DFT results

r2SCAN+rVV10//rev-vdW-DF2 run on decomposition of surface-bound C2H2 to surface-bound CHC and hydrogen adatom on Co(0001) (remark: the same calculation in rev-vdW-DF2 missed its lab check) finished: activation barrier from the adsorbed reactant = 1.16 eV, energy of the transition state relative to the gas-phase reactant = -1.95 eV
r2SCAN+rVV10 run on TiN(111) capped by 1 ML O in the next-layer N positions, with one in three O bearing H, reaction Mo(CO)6 → Mo(CO)5* + CO, A = 0.93 nm² per cell (remark: the saddle may be that of another motion) finished: Bader charge of the reacting O atom at the transition state = -1.23 e, Bader charge of the reacting Mo atom at the transition state = 1.38 e, Bader charge of the reacting C atom at the transition state = 1.18 e
DFT-r2SCAN run on F on O's site in amorphous In-Ga oxide (In:Ga = 1:5), at an O site originally bonded to Ga at 1.83 Å, Ga at 1.95 Å, Ga at 1.95 Å, Fermi level at the conduction band minimum, against ½F2 and ½O2 (remark: a learned potential made the glass; not checked against measurements; one site in one model) finished: formation energy (charge +1) = -0.76 eV
PBEsol ΔSCF on r2SCAN+rVV10 geometries run on amorphous Al2O3 with 7.2 OH per nm², Si atom (in a molecule with no bond to the surface; bonded to 3 C and Cl) of intact adsorbed SiMe3Cl, coverage 0.90 per nm² (remark: not checked against measurements; one small patch, and a learned potential made the glass; the surface is metastable, as it has a lower form; at best metastable, as a reacted form is lower) finished: core-level Si 2p3/2 binding-energy shift (relative to Si bonded to 3 C and Cl in gaseous SiMe3Cl) = -0.86 eV
DFT-r2SCAN run on interstitial H in non-crystalline InGaZnO4, Zn–H–Zn bridge in charge state -1, bonds of 1.66 and 1.73 Å, min. H···O separation 2.49 Å (remark: a learned potential made the glass; this method's wavenumbers just missed their lab check) finished: highest harmonic wavenumber of H = 1559 cm-1, Bader charge of H = -0.47 e
HSE06 (relaxed in HSE06) run on an interstitial O2 molecule in amorphous In-Ga-Zn oxide (In:Ga:Zn = 1:1:2), at a site beside a void where it rests at charge 0 as a triplet O2 molecule, with O bonded to no metal, and O bonded to no metal (remark: a learned potential made the glass; not checked against measurements, and a related check on crystals missed; one site in one model) finished: transition level below conduction band (0/-2) = 0.37 eV, transition level below conduction band (0/-1) = 0.31 eV, transition level below conduction band (-1/-2) = 0.42 eV
rev-vdW-DF2 run on Mo(CO)2 on a tetragonal MoSi2(110) surface terminated by both Mo and Si atoms finished: net Bader charge on the adsorbate = -0.91 e, work function change on adsorption (one adsorbate per 1.25 nm²) = 0.46 eV, highest harmonic wavenumber of the adsorbate = 1617 cm-1
r2SCAN ΔSCF on r2SCAN+rVV10 geometries run on Ir(111), with a quarter layer of O in fcc hollows (2×2), surface Ir atom (bonded to 9 Ir, and to 2 C of the adsorbate; 1.1 Å below the adsorbate-free surface's top heavy atom; one of 2 alike) beside intact adsorbed aniline, coverage 0.98 per nm² (remark: its lab check passed, but had no case like this; a bond of the surface opens) finished: core-level Ir 4f7/2 binding energy (from the Fermi level, calibrated to one measured line) = 60.74 eV, core-level Ir 4f7/2 binding-energy shift (relative to the substrate's own line) = -0.07 eV, initial-state part of the Ir 4f7/2 shift (relative to the substrate's own line) = -0.27 eV, final-state (screening) part of the Ir 4f7/2 shift (relative to the substrate's own line) = 0.20 eV
transition-state theory on optB88-vdW//r2SCAN+rVV10 run on clean Ru(0001), reaction RuO4 → RuO3* + O* at a full inhibitor layer of methanethiol (bound by MeSH → CH3S* + ½ H2; 6.3 per nm²), 1.57 nm² slab cell, gas phase at 10 Pa (remark: not checked against measurements; an unconfirmed saddle; other bonds change too; the adsorbed precursor is ionized, so this holds only at about one per cell; the inhibitors move aside, over an unknown barrier; with estimated vibrations) finished: log10 of the net rate per site in s⁻¹, ignoring competing reactions (150 °C) = 4.3, log10 of the net rate per site in s⁻¹, ignoring competing reactions (250 °C) = 4.3, log10 of the net rate per site in s⁻¹, ignoring competing reactions (350 °C) = 4.2
scalar-relativistic r2SCAN run on an isolated pair of neutral Mo and W atoms, lowest electronic state found finished: highest occupied orbital energy (0.35 Å apart) = -5.48 eV, highest occupied orbital energy (0.4 Å apart) = -2.15 eV, highest occupied orbital energy (0.45 Å apart) = -2.82 eV, highest occupied orbital energy (0.5 Å apart) = -2.83 eV, highest occupied orbital energy (0.6 Å apart) = -2.69 eV, highest occupied orbital energy (0.7 Å apart) = -2.75 eV
PBEsol ΔSCF on r2SCAN+rVV10 geometries run on amorphous SiO2 with 4.1 OH per nm², N atom (in a molecule with no bond to the surface; bonded to 2 C and Ta; one of 4 alike) of intact adsorbed Ta(NMe2)5, coverage 0.69 per nm² (remark: its lab check passed, but had no case like this; one small patch, and a learned potential made the glass; the surface is metastable, as it has a lower form; at best metastable, as a reacted form is lower) finished: core-level N 1s binding energy (from the vacuum level of the adsorbate-free surface, calibrated to one measured line) = 402.89 eV
DLPNO-CCSD(T)/CBS//B3LYP-D4 plus ωB97M-V/SMD solvation run on aqueous Si-Cl scission on post-halogen-etch Si (Si(SiH3)3-Cl cluster) with F⁻ as the attacking species, no further explicit waters, etchant at 1 mol/L, direct path with no adduct (remark: this method missed its lab check; with so few waters the separated reactants lie too high, so the etchant seems too reactive) finished: Gibbs energy of the reactant complex relative to the separated reactants (25 °C) = 17.0 kJ/mol, Gibbs energy of the product complex relative to the separated reactants (25 °C) = -104.4 kJ/mol